Simulation summary

Q: What does r²SCAN+rVV10 give for the scandium manganese gallium carbide Sc2Mn2Ga2C (C2/m) (remark: doubtful: it includes the strain energy of another functional's geometry)?
A: The energy of formation is -0.45 eV per atom.

Task: estimate the vdW-DF-cx result for the cobalt nickel indium antimonide CoNiInSb (Pmma).
Answer: energy of formation 0.03 eV per atom

Task: estimate the N12 result for InGa5As3Sb3 (Cm).
Answer: energy of formation -0.19 eV per atom

Q: What does r²SCAN give for HfTi2Ru6Fe3C3 (C2/m)?
A: The energy of formation is -0.20 eV per atom.

Q: What does SCAN give for YScAlInN4 (Cm) (remark: doubtful: it includes the strain energy of another functional's geometry)?
A: The energy of formation is -1.27 eV per atom.

Task: estimate the LDA result for the lithium barium strontium antimonide Li2BaSrSb2 (P-3m1) (remark: doubtful: it includes the strain energy of another functional's geometry).
Answer: energy of formation -1.00 eV per atom

Task: estimate the r²SCAN result for Mg4SeSTe2 (I-4).
Answer: energy of formation -1.29 eV per atom

Q: What does LDA give for V6Ga2CN (C2/m) (remark: doubtful: it includes the strain energy of another functional's geometry)?
A: The energy of formation is -0.72 eV per atom.

Task: estimate the r²SCAN+rVV10 result for the strontium nickel phosphide SrNi4P2 (P42/mnm).
Answer: energy of formation -0.60 eV per atom

Task: estimate the MACE-MPA-0+D3(BJ) (machine-learned potential) result for K2SiAsP (Ima2).
Answer: energy of formation -0.49 eV per atom

Q: What does MACE-MPA-0+D3(BJ) (machine-learned potential) give for Na2BeGeSe4 (I-4)?
A: The energy of formation is -0.78 eV per atom.

Q: What does N12 give for CsRbLa2O4 (P-6m2) (remark: doubtful: it includes the strain energy of another functional's geometry)?
A: The energy of formation is -2.55 eV per atom.

Q: What does HSE06 give for intermetallic La4Y4Sc (I4/mmm) (remark: doubtful: it includes the strain energy of another functional's geometry)?
A: The energy of formation is 0.06 eV per atom.

Q: What does BEEF-vdW give for PbSiGe3O9 (P-6c2) (remark: doubtful: it includes the strain energy of another functional's geometry)?
A: The energy of formation is -1.78 eV per atom.

Task: estimate the PET-OMat-S (machine-learned potential) result for the strontium vanadium aluminum sulfide SrVAlS4 (P4/nbm).
Answer: energy of formation -1.25 eV per atom

Task: estimate the PBEsol result for intermetallic Mn8FeCoPt6 (Fmmm) (remark: not the ground state; doubtful).
Answer: energy of formation -0.13 eV per atom

Q: What does optB88-vdW give for IrZnIn2 (P63/mmc) (remark: doubtful: it includes the strain energy of another functional's geometry)?
A: The energy of formation is -0.10 eV per atom.

Q: What does r²SCAN give for LiCu2Si (Fm-3m)?
A: The energy of formation is -0.21 eV per atom.

Task: estimate the PBEsol result for ZrTiAg (P4/nmm).
Answer: energy of formation -0.08 eV per atom

Q: What does LDA give for BiInO3 (bismuth indate) (Pnma)?
A: The energy of formation is -1.51 eV per atom.

Task: estimate the PBEsol result for KNaLi2Ti2Cr2Se8 (C2/m).
Answer: energy of formation -0.96 eV per atom

Q: What does PET-MAD-S 1.6+D3(BJ) (machine-learned potential) give for LiAlTe2 (I-42d)?
A: The energy of formation is -0.86 eV per atom.

Q: What does PBEsol give for the barium gallium oxide Ba4GaO (Pmn21)?
A: The energy of formation is -0.96 eV per atom.

Task: estimate the r²SCAN result for intermetallic SrLa2Cu3Ag3 (P-62m).
Answer: energy of formation -0.19 eV per atom